alpha-alumina (R-3c, #167), O_i-Si_Al, charge +1, atom: Al with 6 O at 1.83 to 2.25 Å, 2.9 Å from the defect / HSE06 ΔSCF on r2SCAN geometries (remark: such values missed their lab check, which had only other elements) / core-level Al 2p binding-energy shift (relative to the perfect crystal) 0.58 eV